First-principles data

formula & space group & method & result \\
\hline
Ni₄Al₂BiSb & Pm, no. 6 & optB88-vdW & V/N 16 Å3/atom \\
NbW3Se4Te4 & Pm & PBE+D3(BJ) & a 5.933 Å; b-axis length 3.420 Å; unit cell dimension c 13.21 Å; density ρ 9.110 g/cm³; avg. NN distance r_NN 2.613 Å; conventional unit cell angle β 90.02 ° \\